First-principles data

DFT (PBEsol) predicts that a sheet of platinum diselenide has an electron affinity (EA) of 4.34 eV.